Simulation summary

Crystal	Space group	System	Functional	Remark	Result	expt.
half-Heusler ZrCoBi	-	-	LDA	-	calculated smallest direct gap 1.772 eV	-
PdMg	#123	-	PET-MAD-S 1.6 (machine-learned potential)	doubtful: it relaxed to a cell whose proportions differ from the given one's by over 8%	elastic Debye temperature 283.5 K	-
CdBi2O6	P42/mnm	-	GGA-PBE	doubtful	formation energy -0.78 eV per atom	-
mullite-type Bi2Al4O9	-	+2.25% shear deformation between [001] and [010]	GGA-PBEsol	-	calculated band gap 2.68 eV	-
AuCuSn8	#21	+1% strain applied along the [100] axis	GGA-PBEsol	-	energy relative to the unstrained cell 0.445 meV/atom; uniaxial stress, positive in tension 0.624 GPa	-
InGa2AlP4	#160	-	GFN1-xTB (tight binding)	-	volume 22.9 Å³ per atom	-
ZnTe	-	(001) plane strained biaxially by +2.4%, remaining dimensions unchanged	revPBE+D3(BJ)	-	energy relative to the unstrained cell 9.583 meV/atom; mean in-plane stress, positive in tension 2.442 GPa	-
Ge2SiP3	-	two-dimensional structure, biaxial in-plane strain ε = +4.5%	HSE06@PBE	-	calculated smallest direct gap 1.947 eV	-
ScTaP2	#164	-	GGA-PBEsol	-	density of states within about 0.2 eV of the Fermi level 0.323 states/eV per atom	-
BaZnAsF	P4/nmm	-	r²SCAN	-	calculated smallest direct gap 0.592 eV	-
MgZnIn4O8	#216	-	HSE06@PBE	-	calculated band gap 2.97 eV	-
Sc4Fe7Ge6	#229	-	GGA-PBE	-	net magnetic moment 0.41 μB per atom	-
TiN	-	-1% strain applied along the [110] axis	GGA-PBEsol	-	density 5.557 g/cm³; mean distance to the nearest neighbour 2.095 Å; shortest distance from N to its first shell of neighbours 2.095 Å; longest distance from N to its first shell of neighbours 2.106 Å; mean transverse strain 0.248 %	unstrained TiN (cubic (fcc), Fm-3m): density = 5.4 g/cm³
BiSb3STe5	#160	-	PBE+D3(BJ)	-	volume 30.4 Å³ per atom	-
ScAsO4	#82	-	MACE-MPA-0 (machine-learned potential)	-	volume 21.7 Å³ per atom	-
Li3As2SbO6	C2/m	-	MACE-MPA-0 (machine-learned potential)	-	volume 12.2 Å³ per atom	-
V3InN4	#221	-	WC	not the ground state	net magnetic moment 0.44 μB per atom	-
Ba2SrPbHf4O12	#139	-2.4% strain applied along the [100] axis	r²SCAN	-	uniaxial stress, positive in tension -6.354 GPa	-
In7GaAs8	#6	-	GGA-PBE	-	volume 29.2 Å³ per atom	-
Mg2GeSiN4	#82	at 10 gigapascals	PET-OMAD-S (machine-learned potential)	-	volume 10.6 Å³ per atom	-
wurtzite AlN	P63mc	-0.5% biaxial strain in the (0001) plane	HSE06@PBE	-	calculated band gap 5.50 eV	unstrained AlN (wurtzite, P63mc): band gap = 6.02 eV (298 K)
Mo3P	#121	-	r²SCAN	-	lattice constant a 9.804 Å; lattice constant c 4.822 Å; density 9.137 g/cm³; mean distance to the nearest neighbour 2.467 Å	a = 9.794, c = 4.827 Å (α-V3S type), density = 9.14 g/cm³ (tetragonal)
2H-MoTe2	P63/mmc	at 1 GPa	HSEsol	-	calculated band gap 1.03 eV	MoTe2 (P63/mmc): band gap = 1.04 eV (unstrained, layered flake in photodetector)
La2AgZnSb4	P-4m2	-3% biaxial strain in the (001) plane	r²SCAN	-	strain normal to the (001) plane 3.254 %	-